Calculated properties

When the reaction SiH2Cl2(g) + H* → SiH2Cl* + HCl(g) (exchange with a surface group; the molecule's Si atom gives one of its own H atoms to the leaving group, and takes the surface's) at a surface Sn atom next to Ge on Ge(001)-(2×1):H (in-plane supercell area 2.56 nm²) is calculated with r2SCAN+rVV10 (remark: not checked against measurements), the energy of adsorption before reaction, with negative values for bound states is -0.27 eV, the net reaction energy including product desorption, from separated reactants to separated products is 0.51 eV, the reaction energy from separated reactants to adsorbed products, before desorption is 0.24 eV and the energy needed to release the adsorbed product into the gas phase is 0.28 eV.
We ran r2SCAN-D4//ωB97X-D3(BJ) on the gas-phase oxidative addition of PH₃ to RhH(CO)₃ to form RhH₂(PH₂)(CO)₃ (remark: the same calculation in ωB97M-V missed its lab check on activation energies) and found that its singlet TS enthalpy relative to isolated reactants (T = 298 K) is -11.3 kJ/mol.
When Mg replacing Si adjacent to a C-on-Si antisite defect in 4H-CSi (P6₃mc, no. 186) (4H polytype, charge -1, spin 1/2, on the quasi-cubic site of Si and the quasi-cubic site of Si, about C1 symmetry, nucleus: Mg with 4 C at 2.07 to 2.26 Å, part of the defect, 2.26 Å from the atom with the most spin) is calculated with PBEsol on HSE06 geometries (remark: the isotropic part lacks core polarization), the A_iso(²⁵Mg) is 2.63 MHz and the anisotropic ²⁵Mg hyperfine coupling constant b (A∥ = a + 2b) is -2.74 MHz.
We ran ωB97M-V/SMD//B3LYP-D4 with 12 explicit outer waters on the aqueous equilibrium [Hf(C2O4)2(OH)2(H2O)]²⁻ + C2H2O4 ⇌ [Hf(C2O4)3(H2O)2]²⁻ + H2O (ligand, in any protonation state: oxalate) (remark: not checked against measurements, and ωB97M-V/SMD's mean absolute error on binding constants is 2.5 log units) and found that its log10(Keq) at T = 25 °C is 13.1 and its ΔrG⦵(25 °C) is -74.8 kJ/mol.
We ran binary-encounter-Bethe (BEB) theory on G0W0 levels//ωB97X-D3(BJ) on gaseous Zn(OiPr)2 (name: diisopropoxozinc) (remark: this method missed its lab check) and found that its maximum total electron ionization cross section σ_max is 23.3 Å².
We ran DFT-r2SCAN on an O atom (bonded to 3 In; 3.09 Å from the defect) at interstitial H (charge +1; as a hydroxyl; nearest metals Ga at 2.4 Å, In at 2.6 Å, Ga at 2.7 Å, Ga at 2.7 Å and In at 3.2 Å) in amorphous multicomponent oxide with In, Ga and Zn cations in a mole ratio of 3:2:1 (remark: such values missed their lab check; a learned potential made the glass) and found that its ¹⁷O quadrupole coupling constant (C_Q) is 5.60 MHz and its η (EFG) is 0.23.
We ran PBEsol on HSE06 geometries on P replacing N adjacent to Mg replacing Ga in wurtzite GaN (charge 0, spin 1/2, about C3v symmetry, nucleus: Ga with 4 N at 1.91 to 1.96 Å, 3.74 Å from the atom with the most spin, mean of 6 alike) (remark: the isotropic part lacks core polarization) and found that its gallium-69 contact hyperfine constant is -8.95 MHz and its Ga-69 dipolar hyperfine constant A_dip (A∥ = A_iso + 2A_dip) is 0.31 MHz.
We ran r2SCAN on r2SCAN+rVV10 geometries on a surface Ga atom (bonded to 3 O, and to S of the adsorbate; 0.1 Å below the adsorbate-free surface's top heavy atom) beside intact adsorbed EtSH on adsorbate-free β-Ga₂O₃(010) (0.73 nm⁻² coverage) (remark: the surface is metastable, as it has a lower form; at best metastable, as a reacted form is lower) and found that its initial-state Bader charge of Ga (no core hole) is 1.76 e and its Bader atomic charge q(Ga) in the core-hole final state, hole charge counted is 2.10 e.